Calculated properties

Calculations on cubic ruthenium metal in Fm-3m (under uniaxial compression along [100], all other stress components relaxed) with r²SCAN (remark: run without spin, though a magnetic state lies lower at the highest stress) yield a ρv² of the softest acoustic phonon as q → 0 (compressive strain ε = 8%) of 142.2 GPa.
Calculations on orthorhombic phosphorus in Cmce (orthorhombic black phosphorus, a < c < b setting, relaxed uniaxial [001] tension) with r²SCAN+rVV10 yield a smallest Christoffel matrix eigenvalue ρv² over all directions at 25% tensile strain of -0.6 GPa.